Relaxed structures from a DFT study of O on C's site at the 30° Shockley partial in C (Fd-3m)

They can include metastable forms and reference structures, such as a clean host or a free molecule. Learned potentials proposed many of the starting structures, and made any amorphous part.

The defect in the dipole's cell (C575O, charge -2), relaxed in r2SCAN:
576
Lattice="13.4648 -12.3769 0.6472 12.7765 12.3769 -0.4994 0 0 10.0687" pbc="T T T"
C 7.856 4.362 -0.157
C 7.853 5.928 -0.172
C 10.81 3.856 -0.053
C 16.622 4.375 -0.072
C 12.254 5.912 -0.051
C 16.61 5.907 -0.084
C 9.324 6.441 -0.107
C 18.056 6.425 -0.127
C 9.335 7.996 -0.089
C 9.399 1.785 -0.02
C 13.772 1.8 0.018
C 10.845 2.313 -0.013
C 15.21 2.318 -0.004
C 15.179 3.857 -0.04
C 12.264 4.37 -0.041
C 13.709 6.422 -0.047
C 13.718 7.962 -0.034
C 10.814 8.495 -0.041
C 15.17 8.469 -0.043
C 10.855 10.039 0.008
C 15.195 10.009 -0.007
C 12.332 10.549 0.033
C 8.114 -0.292 0.136
C 12.393 -0.261 0.09
C 9.505 0.238 0.08
C 13.824 0.256 0.073
C 8.14 -1.856 0.208
C 16.838 -1.789 0.183
C 18.375 -4.353 0.318
C 6.735 -3.946 0.312
C 6.734 -2.458 0.304
C 5.28 -4.434 0.375
C 19.85 -3.805 0.388
C 19.845 -2.215 0.375
C 3.853 -1.861 0.468
C 21.377 -1.732 0.59
C 3.888 -0.282 0.56
C 2.509 0.251 0.623
O 20.469 0.536 0.677
C 2.632 1.816 0.742
C 25.888 -0.26 0.764
C 21.643 -0.147 0.764
C 24.473 0.27 0.793
C 4.131 2.318 0.806
C 4.162 3.866 0.866
C 20.317 1.89 1.003
C 21.71 2.408 0.962
C 21.698 3.917 0.996
C 5.643 4.364 0.981
C 7.118 6.457 1.049
C 8.605 3.848 1.142
C 18.793 4.391 1.11
C 18.784 5.917 1.108
C 6.026 -0.438 1.203
C 7.182 1.747 1.157
C 8.636 2.298 1.19
C 17.383 2.325 1.214
C 13 3.855 1.228
C 17.354 3.863 1.176
C 10.067 4.371 1.182
C 14.448 4.368 1.218
C 10.058 5.921 1.17
C 14.436 5.906 1.207
C 11.523 6.43 1.201
C 15.885 6.418 1.186
C 11.535 7.975 1.218
C 15.889 7.951 1.195
C 13 8.482 1.235
C 14.569 -0.256 1.341
C 11.653 0.252 1.339
C 15.996 0.263 1.324
C 11.59 1.797 1.271
C 15.947 1.805 1.257
C 13.033 2.314 1.263
C 13.036 10.025 1.277
C 14.494 10.537 1.279
C 11.758 -10.54 1.378
C 13.212 -10.027 1.384
C 13.242 -8.485 1.428
C 14.702 -7.975 1.447
C 13.232 -3.859 1.445
C 13.197 -2.318 1.413
C 10.285 -1.816 1.421
C 14.638 -1.8 1.407
C 10.223 -0.271 1.364
C 18.68 -0.299 1.382
C 7.345 0.203 1.354
C 10.36 -7.954 1.464
C 10.358 -6.426 1.478
C 14.711 -6.433 1.467
C 11.802 -5.912 1.46
C 16.171 -5.922 1.5
C 11.787 -4.375 1.453
C 16.161 -4.38 1.493
C 8.884 -3.886 1.496
C 17.615 -3.863 1.54
C 8.859 -2.347 1.466
C 17.59 -2.318 1.494
C 19.024 -1.718 1.524
C 19.116 -6.445 1.625
C 7.456 -5.944 1.558
C 7.45 -4.423 1.556
C 6.009 -1.912 1.551
C 20.587 -4.348 1.692
C 4.557 -3.921 1.657
C 4.573 -2.396 1.672
C 22.068 -3.847 1.799
C 4.74 0.213 1.794
C 22.096 -2.289 1.857
C 23.603 -1.806 1.921
C 1.789 -0.271 1.863
C 0.373 0.259 1.897
C 23.719 -0.244 2.037
C 22.313 0.302 2.08
C 4.866 1.766 2.06
C 22.38 1.855 2.19
C 6.385 2.25 2.306
C 19.534 2.326 2.347
C 6.384 3.828 2.289
C 19.519 3.87 2.334
C 20.962 4.401 2.284
C 7.853 5.928 2.344
C 7.856 4.361 2.36
C 16.624 4.372 2.443
C 16.612 5.906 2.431
C 9.323 6.442 2.409
C 18.058 6.422 2.387
C 9.333 7.999 2.426
C 9.391 1.784 2.5
C 13.773 1.799 2.534
C 18.103 1.804 2.467
C 10.841 2.31 2.505
C 15.211 2.315 2.511
C 10.808 3.855 2.464
C 15.181 3.855 2.476
C 12.264 4.369 2.476
C 12.253 5.912 2.465
C 13.71 6.422 2.469
C 13.72 7.963 2.482
C 10.811 8.496 2.476
C 15.175 8.471 2.473
C 10.849 10.04 2.525
C 15.207 10.014 2.507
C 12.325 10.549 2.55
C 13.918 -10.55 2.629
C 12.398 -0.261 2.607
C 16.694 -0.246 2.626
C 9.465 0.24 2.61
C 13.827 0.256 2.59
C 18.099 0.254 2.564
C 11.047 -10.017 2.667
C 15.389 -10.035 2.655
C 11.071 -8.478 2.705
C 15.425 -8.492 2.707
C 12.521 -7.968 2.698
C 12.527 -6.428 2.715
C 13.98 -5.916 2.721
C 9.615 -4.392 2.742
C 13.967 -4.375 2.715
C 11.054 -3.868 2.712
C 15.417 -3.861 2.729
C 11.022 -2.327 2.681
C 15.381 -2.319 2.693
C 8.117 -1.837 2.729
C 12.456 -1.806 2.66
C 16.82 -1.794 2.705
C 8.023 -0.301 2.663
C 16.899 -7.987 2.758
C 8.181 -6.452 2.791
C 16.909 -6.436 2.779
C 9.626 -5.926 2.75
C 18.38 -5.921 2.848
C 18.373 -4.362 2.833
C 6.716 -3.905 2.832
C 6.701 -2.358 2.824
C 5.278 -4.427 2.891
C 19.848 -3.82 2.903
C 19.847 -2.252 2.886
C 3.887 -1.861 2.982
C 21.368 -1.759 3.114
C 3.993 -0.302 3.064
C 2.556 0.245 3.122
C 25.871 -0.26 3.282
C 21.498 -0.215 3.327
C 24.45 0.269 3.318
C 2.644 1.811 3.253
C 4.136 2.31 3.318
C 4.165 3.862 3.381
C 21.665 2.373 3.497
C 21.68 3.897 3.518
C 5.645 4.361 3.497
C 20.229 0.397 3.65
C 20.239 1.849 3.597
C 18.791 4.383 3.626
C 18.784 5.912 3.621
C 7.119 6.453 3.567
C 7.16 1.739 3.684
C 8.629 2.292 3.71
C 17.374 2.325 3.728
C 8.601 3.845 3.66
C 13 3.855 3.744
C 17.351 3.862 3.693
C 10.066 4.369 3.698
C 14.447 4.368 3.734
C 10.058 5.919 3.686
C 14.436 5.906 3.723
C 11.524 6.428 3.717
C 15.884 6.417 3.702
C 15.887 7.949 3.712
C 11.536 7.973 3.733
C 13.001 8.481 3.75
C 18.929 -0.211 3.831
C 11.655 0.252 3.848
C 11.59 1.797 3.786
C 15.94 1.804 3.779
C 13.032 2.313 3.78
C 13.038 10.024 3.789
C 14.498 10.537 3.79
C 11.748 -10.542 3.9
C 13.207 -10.027 3.903
C 13.24 -8.485 3.946
C 13.193 -2.32 3.932
C 10.286 -1.817 3.932
C 14.631 -1.803 3.928
C 10.23 -0.27 3.872
C 14.554 -0.257 3.875
C 7.27 0.201 3.938
C 15.97 0.258 3.854
C 10.348 -7.966 3.984
C 14.702 -7.973 3.965
C 10.352 -6.433 3.996
C 14.711 -6.43 3.985
C 11.798 -5.916 3.978
C 16.174 -5.918 4.018
C 11.785 -4.378 3.971
C 16.164 -4.37 4.01
C 8.884 -3.887 4.007
C 13.229 -3.861 3.963
C 8.86 -2.348 3.977
C 17.593 -2.299 4.005
C 19.056 -1.743 4.036
C 19.117 -6.449 4.141
C 7.455 -5.948 4.065
C 7.449 -4.425 4.061
C 17.626 -3.845 4.051
C 20.588 -4.355 4.209
C 4.553 -3.924 4.178
C 4.563 -2.404 4.207
C 5.984 -1.909 4.16
C 22.071 -3.853 4.32
C 22.098 -2.299 4.376
C 23.604 -1.808 4.442
C 1.799 -0.272 4.366
C 4.662 0.219 4.377
C 0.38 0.259 4.401
C 5.971 -0.435 4.524
C 23.715 -0.248 4.569
C 22.288 0.286 4.621
C 4.846 1.776 4.589
C 22.364 1.844 4.709
C 6.378 2.261 4.826
C 6.381 3.83 4.808
C 20.956 4.409 4.805
C 19.519 2.374 4.89
C 19.509 3.896 4.874
C 7.856 4.361 4.878
C 7.854 5.925 4.861
C 16.61 5.907 4.947
C 9.325 6.438 4.926
C 18.055 6.422 4.901
C 9.337 7.992 4.942
C 9.399 1.785 5.014
C 18.105 1.826 4.987
C 10.844 2.313 5.021
C 15.206 2.318 5.029
C 10.81 3.856 4.98
C 15.178 3.857 4.994
C 12.264 4.37 4.992
C 16.62 4.376 4.959
C 12.254 5.912 4.982
C 13.71 6.422 4.985
C 13.718 7.961 4.999
C 10.816 8.492 4.992
C 15.17 8.469 4.99
C 10.858 10.034 5.039
C 15.195 10.008 5.025
C 13.921 -10.55 5.141
C 12.387 -0.261 5.128
C 16.739 -0.245 5.12
C 9.504 0.238 5.114
C 13.815 0.255 5.111
C 18.168 0.28 5.073
C 13.768 1.8 5.053
C 12.335 10.547 5.065
C 11.039 -10.021 5.186
C 15.392 -10.036 5.169
C 11.066 -8.482 5.223
C 15.427 -8.492 5.221
C 12.519 -7.969 5.215
C 12.526 -6.429 5.232
C 13.98 -5.915 5.238
C 13.968 -4.373 5.231
C 11.051 -3.867 5.229
C 15.421 -3.857 5.246
C 11.018 -2.326 5.199
C 15.383 -2.315 5.209
C 8.14 -1.856 5.241
C 12.451 -1.806 5.178
C 16.831 -1.788 5.217
C 8.114 -0.293 5.17
C 16.901 -7.988 5.274
C 8.179 -6.443 5.309
C 16.911 -6.435 5.295
C 9.624 -5.923 5.268
C 9.612 -4.39 5.26
C 18.376 -4.357 5.35
C 6.735 -3.947 5.344
C 6.734 -2.459 5.337
C 18.381 -5.921 5.363
C 5.28 -4.436 5.405
C 19.85 -3.822 5.42
C 19.844 -2.246 5.402
C 3.853 -1.862 5.5
C 21.372 -1.761 5.636
C 3.889 -0.282 5.592
C 2.511 0.25 5.655
C 25.892 -0.262 5.795
C 24.477 0.265 5.826
C 2.634 1.816 5.775
C 4.132 2.318 5.839
C 21.514 -0.212 5.888
C 4.163 3.866 5.9
C 21.67 2.383 6.017
C 21.682 3.907 6.036
C 5.644 4.363 6.015
C 20.228 1.905 6.142
C 18.783 4.416 6.146
C 18.779 5.93 6.142
C 7.12 6.453 6.084
C 6.026 -0.438 6.236
C 7.182 1.746 6.191
C 8.636 2.298 6.225
C 17.369 2.339 6.246
C 8.605 3.847 6.177
C 17.347 3.876 6.21
C 10.067 4.37 6.216
C 10.059 5.919 6.204
C 14.436 5.908 6.24
C 11.525 6.428 6.235
C 15.884 6.42 6.219
C 15.889 7.952 6.228
C 11.588 1.797 6.306
C 15.941 1.81 6.294
C 13.031 2.314 6.298
C 12.999 3.856 6.262
C 14.447 4.37 6.252
C 11.537 7.972 6.251
C 13.002 8.48 6.268
C 13.041 10.022 6.309
C 14.498 10.536 6.311
C 11.758 -10.542 6.412
C 13.213 -10.027 6.416
C 13.194 -2.318 6.448
C 14.635 -1.8 6.443
C 10.221 -0.271 6.399
C 14.564 -0.256 6.381
C 18.884 -0.206 6.363
C 7.345 0.203 6.387
C 11.648 0.252 6.374
C 15.993 0.264 6.358
C 13.243 -8.484 6.461
C 10.351 -7.961 6.5
C 14.704 -7.973 6.481
C 10.353 -6.429 6.512
C 14.713 -6.429 6.502
C 11.799 -5.914 6.494
C 16.176 -5.916 6.535
C 11.786 -4.376 6.487
C 16.165 -4.369 6.527
C 8.884 -3.885 6.53
C 13.23 -3.86 6.48
C 8.858 -2.347 6.5
C 17.594 -2.297 6.524
C 10.283 -1.816 6.455
C 20.218 0.432 6.472
C 7.454 -5.939 6.592
C 7.449 -4.42 6.589
C 17.628 -3.844 6.569
C 6.009 -1.912 6.584
C 19.053 -1.745 6.556
C 19.117 -6.447 6.659
C 20.592 -4.356 6.726
C 4.557 -3.92 6.69
C 4.573 -2.396 6.705
C 22.078 -3.86 6.835
C 4.74 0.212 6.828
C 22.112 -2.313 6.889
C 1.796 -0.271 6.894
C 0.385 0.259 6.927
C 23.619 -1.817 6.951
C 23.755 -0.253 7.063
C 22.368 0.276 7.121
C 4.867 1.766 7.095
C 22.397 1.854 7.218
C 6.386 2.25 7.34
C 6.385 3.827 7.324
C 20.961 4.422 7.32
C 19.51 2.447 7.392
C 19.503 3.936 7.385
C 7.857 4.361 7.395
C 7.854 5.927 7.38
C 9.326 6.439 7.445
C 18.055 6.433 7.422
C 9.39 1.784 7.535
C 18.096 1.847 7.503
C 10.841 2.311 7.54
C 15.21 2.321 7.548
C 10.808 3.855 7.499
C 15.179 3.86 7.511
C 12.264 4.37 7.511
C 16.62 4.38 7.478
C 12.254 5.912 7.5
C 16.609 5.912 7.466
C 13.71 6.423 7.504
C 9.338 7.993 7.462
C 13.721 7.963 7.517
C 10.817 8.491 7.51
C 15.176 8.472 7.507
C 15.208 10.014 7.541
C 12.396 -0.26 7.641
C 16.723 -0.239 7.639
C 9.464 0.24 7.645
C 13.826 0.256 7.624
C 18.125 0.288 7.59
C 13.773 1.801 7.57
C 10.86 10.033 7.557
C 12.335 10.546 7.582
C 13.925 -10.549 7.66
C 11.058 -10.015 7.696
C 15.393 -10.034 7.687
C 11.075 -8.476 7.736
C 15.428 -8.49 7.74
C 12.524 -7.965 7.73
C 12.529 -6.426 7.748
C 13.969 -4.372 7.748
C 11.054 -3.865 7.746
C 11.022 -2.326 7.715
C 15.385 -2.313 7.726
C 12.455 -1.805 7.694
C 16.832 -1.784 7.737
C 8.022 -0.301 7.698
C 16.901 -7.985 7.792
C 8.184 -6.439 7.825
C 16.912 -6.433 7.813
C 9.628 -5.919 7.784
C 13.982 -5.913 7.754
C 9.616 -4.388 7.776
C 15.422 -3.855 7.763
C 8.117 -1.836 7.764
C 18.382 -5.918 7.881
C 5.276 -4.421 7.926
C 18.38 -4.354 7.867
C 6.715 -3.901 7.867
C 19.856 -3.822 7.936
C 6.701 -2.356 7.859
C 19.857 -2.251 7.918
C 3.888 -1.861 8.017
C 21.404 -1.77 8.141
C 3.994 -0.302 8.099
C 2.558 0.246 8.156
C 20.278 0.432 8.231
C 25.895 -0.261 8.311
C 21.608 -0.216 8.342
C 24.491 0.267 8.339
C 2.646 1.811 8.287
C 4.137 2.311 8.352
C 4.166 3.863 8.415
C 21.693 2.396 8.512
C 21.693 3.915 8.546
C 5.645 4.362 8.531
C 20.264 1.906 8.566
C 7.119 6.456 8.602
C 7.16 1.74 8.719
C 8.629 2.292 8.744
C 8.601 3.845 8.695
C 17.35 3.874 8.73
C 10.066 4.369 8.734
C 18.786 4.416 8.666
C 10.058 5.919 8.722
C 18.78 5.931 8.662
C 15.883 6.419 8.739
C 15.887 7.95 8.748
C 18.965 -0.196 8.824
C 11.591 1.797 8.821
C 15.945 1.809 8.813
C 13.033 2.315 8.815
C 17.378 2.336 8.77
C 13 3.856 8.779
C 14.447 4.37 8.77
C 14.436 5.907 8.758
C 11.524 6.428 8.753
C 11.537 7.973 8.77
C 13.002 8.481 8.786
C 13.04 10.024 8.825
C 14.499 10.537 8.826
C 11.769 -10.539 8.926
C 13.218 -10.024 8.933
C 10.23 -0.27 8.906
C 14.564 -0.254 8.897
C 11.655 0.252 8.882
C 15.988 0.268 8.875
C 13.246 -8.482 8.978
C 10.358 -7.955 9.015
C 14.705 -7.971 8.998
C 10.357 -6.426 9.029
C 14.714 -6.427 9.019
C 11.802 -5.911 9.012
C 11.787 -4.375 9.005
C 16.168 -4.365 9.044
C 8.886 -3.884 9.042
C 13.232 -3.858 8.997
C 8.861 -2.346 9.012
C 13.196 -2.317 8.965
C 17.603 -2.287 9.04
C 10.286 -1.816 8.967
C 14.636 -1.799 8.96
C 7.269 0.201 8.973
C 7.456 -5.938 9.101
C 16.177 -5.914 9.052
C 7.45 -4.419 9.096
C 17.633 -3.838 9.086
C 19.077 -1.728 9.067
C 19.117 -6.446 9.176
C 20.59 -4.348 9.247
C 4.553 -3.922 9.215
C 4.563 -2.402 9.243
C 5.983 -1.908 9.196
C 22.074 -3.854 9.356
C 22.108 -2.301 9.411
C 1.802 -0.271 9.403
C 4.661 0.219 9.413
C 0.386 0.259 9.436
C 23.618 -1.812 9.468
C 5.971 -0.435 9.561
C 23.76 -0.248 9.569
C 22.378 0.297 9.607
C 4.845 1.776 9.624
C 22.408 1.864 9.721
C 6.381 3.832 9.842
C 20.967 4.418 9.834
C 6.378 2.262 9.861
C 19.543 2.38 9.885
C 19.521 3.902 9.891
C 18.129 1.826 10.021
C 16.758 -0.241 10.139
C 18.204 0.278 10.134
C 13.925 -10.549 10.175
C 11.063 -10.01 10.208
C 15.394 -10.036 10.203
C 12.526 -7.964 10.247
C 11.02 -2.325 10.233
C 15.389 -2.312 10.24
C 12.454 -1.805 10.211
C 11.079 -8.472 10.252
C 15.428 -8.492 10.256
C 16.901 -7.987 10.308
C 8.183 -6.438 10.342
C 12.53 -6.425 10.265
C 16.911 -6.434 10.329
C 9.628 -5.919 10.301
C 13.982 -5.913 10.272
C 9.614 -4.387 10.294
C 13.97 -4.372 10.265
C 11.053 -3.865 10.263
C 15.423 -3.856 10.279
C 18.382 -5.918 10.397
